Computed values

| formula | space group | method | volume [Å³ per atom] |
|---|---|---|---|
| B20 RuGe | P213, cubic | optB88-vdW | 15 |
| Ni3Ag5 | Cmmm, orthorhombic | SevenNet-l3i5 (machine-learned potential) | 15 |
| InGa6PN3Sb3 | Cm, monoclinic | PET-OMat-S (machine-learned potential) | 20 |
| MgZrPd2 | Fm-3m, cubic | r²SCAN+D3(BJ)-ATM | 17 |
| Cs2CdGeO4 | I-4, tetragonal | MACE-MPA-0 (machine-learned potential) | 21 |
| K2HfHF5 | Amm2, orthorhombic | DFT (PBEsol) | 13 |
| Ga2Al3Sb5 | Cm | N12 | 29 |
| Ca6SbP5 | P31m | DFT (PBEsol) | 25 |